## Mg14CoSn [P-6m2]
r²SCAN results
mean Co Bader volume: 53.4 Å^3
mean Sn Bader volume: 52.6 Å^3

## monoclinic IrLa4Sb [P2_1/m]
r²SCAN results
mean La Bader volume: 29.1 Å^3
mean Ir Bader volume: 35.0 Å^3
mean Sb Bader volume: 45.5 Å^3

## Ta2VPd9 [P4/mmm]
r²SCAN results
mean Ta Bader volume: 13.0 Å^3
mean V Bader volume: 10.9 Å^3
mean Pd Bader volume: 16.1 Å^3

## tetragonal IrRhTi4 [P4/mmm]
r²SCAN results
mean Ti Bader volume: 11.5 Å^3

## hexagonal Y3Sr [P-6m2]
r²SCAN results
mean Sr Bader volume: 28.6 Å^3

## RbCe2S4 [Pnma]
r2SCAN+rVV10 results
mean Rb Bader volume: 26.3 Å^3
mean Ce Bader volume: 19.6 Å^3
mean S Bader volume: 32.1 Å^3

## Cs2US3 [C2/m]
r2SCAN+rVV10 results
mean Cs Bader volume: 37.3 Å^3
mean U Bader volume: 20.6 Å^3
mean S Bader volume: 33.2 Å^3

## Rb3CoO2 [Pnma]
r²SCAN results
mean Rb Bader volume: 27.4 Å^3
mean Co Bader volume: 28.3 Å^3
mean O Bader volume: 17.9 Å^3

## La2CoSi2 [C2/m]
r²SCAN results
mean La Bader volume: 24.2 Å^3
mean Co Bader volume: 16.0 Å^3
mean Si Bader volume: 23.2 Å^3

## trigonal NpU2Cs3Se9 [P-3m1]
r2SCAN+rVV10 results
mean Cs Bader volume: 37.0 Å^3
mean U Bader volume: 19.5 Å^3
mean Np Bader volume: 19.9 Å^3
mean Se Bader volume: 35.8 Å^3

## NaPu5Br12 [C2/m]
r2SCAN+rVV10 results
mean Na Bader volume: 9.8 Å^3
mean Pu Bader volume: 23.9 Å^3
mean Br Bader volume: 39.4 Å^3

## Dy3CoGaSe7 [P63]
r²SCAN results
mean Dy Bader volume: 16.6 Å^3
mean Co Bader volume: 11.7 Å^3
mean Ga Bader volume: 13.2 Å^3
mean Se Bader volume: 29.2 Å^3

## orthorhombic UCoRbS3 [Cmcm]
r²SCAN results
mean Rb Bader volume: 27.8 Å^3
mean Co Bader volume: 13.4 Å^3
mean U Bader volume: 19.4 Å^3
mean S Bader volume: 30.0 Å^3

## BaNd2CoS5 [I4/mcm]
r²SCAN results
mean Ba Bader volume: 26.1 Å^3
mean Nd Bader volume: 18.4 Å^3
mean Co Bader volume: 12.4 Å^3
mean S Bader volume: 26.9 Å^3

## monoclinic Cu3NaF8 [C2/m]
r²SCAN results
mean Na Bader volume: 7.9 Å^3
mean Cu Bader volume: 8.2 Å^3
mean F Bader volume: 13.3 Å^3

## monoclinic NpSr2Rb3Te6 [C2/m]
r2SCAN+rVV10 results
mean Rb Bader volume: 30.4 Å^3
mean Sr Bader volume: 20.8 Å^3
mean Np Bader volume: 22.4 Å^3
mean Te Bader volume: 54.0 Å^3

## monoclinic MnBi2TeO8 [C2/m]
r2SCAN+U results
mean Bi Bader volume: 16.3 Å^3
mean Mn Bader volume: 9.8 Å^3
mean Te Bader volume: 8.9 Å^3
mean O Bader volume: 14.0 Å^3

## Ba2MgAu [R3m]
r2SCAN+rVV10 results
mean Ba Bader volume: 47.9 Å^3
mean Mg Bader volume: 19.3 Å^3
mean Au Bader volume: 50.1 Å^3

## orthorhombic AuPd14Ni [Amm2]
r²SCAN results
mean Ni Bader volume: 11.3 Å^3
mean Pd Bader volume: 15.1 Å^3
mean Au Bader volume: 17.1 Å^3

## CrNi5 [Amm2]
r²SCAN results
mean Cr Bader volume: 10.0 Å^3
mean Ni Bader volume: 11.1 Å^3

## K4Ce3AgS8 [R-3m]
r2SCAN+rVV10 results
mean K Bader volume: 20.9 Å^3
mean Ag Bader volume: 20.6 Å^3
mean Ce Bader volume: 19.1 Å^3
mean S Bader volume: 32.4 Å^3

## monoclinic Mn5CaO7 [P2_1/m]
r2SCAN+U results
mean Ca Bader volume: 11.4 Å^3
mean Mn Bader volume: 9.2 Å^3
mean O Bader volume: 12.6 Å^3

## triclinic CoP2O7 [P-1]
r2SCAN+U results
mean O Bader volume: 14.2 Å^3

## rhombohedral Ce3Na5S8 [R-3m]
r²SCAN results
mean Na Bader volume: 9.5 Å^3
mean Ce Bader volume: 18.9 Å^3
mean S Bader volume: 34.3 Å^3